Calculated properties

scandium(III) telluride (Sc2Te3) [P21/m, No. 11], (010) surface plane, 8.1 Å film by LDA (remark: doubtful: it includes the strain energy of another functional's geometry) -> surface energy σ 0.67 J/m2
Sn2Ge3Se4Te [Cm, No. 8], (010) surface plane, 6.1 Å film by GGA-PBEsol -> surface energy σ 0.42 J/m2
Pt2AuAg3 [P-3m1, No. 164], (0001) surface plane, 21.2 Å film by HSE (remark: doubtful: it includes the strain energy of another functional's geometry) -> surface energy σ 0.91 J/m2
Zr3NbN3 [Cmcm, No. 63], (001) surface plane, 11.5 Å film by HSE (remark: doubtful: it includes the strain energy of another functional's geometry) -> surface energy σ 1.68 J/m2
Pb3SSeTe [C2/m, No. 12], (100) surface plane, 13.0 Å film by HSE -> surface energy σ 0.22 J/m2
UAsS [P4/nmm], (001) surface, 7.9 Å film by SevenNet-0 (machine-learned potential) -> surface energy σ 0.53 J/m2
BeZnSn2As4 [I-4, No. 82], (100) surface plane, 5.7 Å film by GGA-PBEsol -> surface energy σ 0.77 J/m2
L10 NbIr, (101) surface plane, 6.9 Å film by HISS (remark: doubtful: it includes the strain energy of another functional's geometry) -> surface energy σ 2.76 J/m2
Rh3GeBi2 [Cmc21], (100) surface, 5.8 Å film by r²SCAN -> surface energy σ 0.77 J/m2
uranium dinitride (UN2) [Fm-3m, No. 225], (111) surface plane, 12.1 Å film by GGA-PBEsol -> surface energy σ 1.21 J/m2
Y2InN [Cmcm, No. 63], (110) surface plane, 10.3 Å film by HSE (remark: doubtful: it includes the strain energy of another functional's geometry) -> surface energy σ 1.30 J/m2
ordered Ba0.5Sr0.5Al [Cmcm, No. 63], (110) surface plane, 4.4 Å film by LDA -> surface energy σ 0.80 J/m2
Zr2BTe [P63/mmc, No. 194], (11-20) surface plane, 9.0 Å film by r²SCAN -> surface energy σ 1.73 J/m2
AuAl [Pnma, No. 62], (100) surface plane, 12.4 Å film by r²SCAN -> surface energy σ 1.23 J/m2
CsYbS2 [R-3m, No. 166], (11-20) surface plane, 5.9 Å film by MS2 (remark: doubtful: it includes the strain energy of another functional's geometry) -> surface energy σ 0.63 J/m2
Zr2Ge [P4/nmm, No. 129], (100) surface plane, 9.8 Å film by LDA (remark: doubtful: it includes the strain energy of another functional's geometry) -> surface energy σ 2.10 J/m2
LiMnF4 [P21/c, No. 14], (110) surface plane, 8.5 Å film by MACE-MPA-0 (machine-learned potential) -> surface energy σ 0.64 J/m2
HfPt2Au [P4/mmm, No. 123], (110) surface plane, 7.3 Å film by GGA-PBEsol -> surface energy σ 1.53 J/m2
RhPt5Pd4 [P4/mmm, No. 123], (110) surface plane, 7.8 Å film by GGA-PBEsol -> surface energy σ 2.18 J/m2
Pt2Ni [I41/amd, No. 141], (001) surface plane, 5.7 Å film by vdW-DF-C09 (remark: doubtful: it includes the strain energy of another functional's geometry) -> surface energy σ 2.88 J/m2
Rh5Zn4Si [P4/mmm, No. 123], (110) surface plane, 8.3 Å film by r2SCAN+SOC (remark: doubtful: it includes the strain energy of another functional's geometry) -> surface energy σ 1.83 J/m2
Pd2AuGa2 [P4/mbm, No. 127], (100) surface plane, 10.7 Å film by GGA-PBEsol -> surface energy σ 1.41 J/m2
KLiCu2Br4 [I222, No. 23], (001) surface plane, 12.5 Å film by PET-MAD-S 1.6 (machine-learned potential) -> surface energy σ 0.10 J/m2
Ca2Ni2Ge [C2/c, No. 15], (100) surface plane, 8.9 Å film by r2SCAN+rVV10 (remark: doubtful: it includes the strain energy of another functional's geometry) -> surface energy σ 1.10 J/m2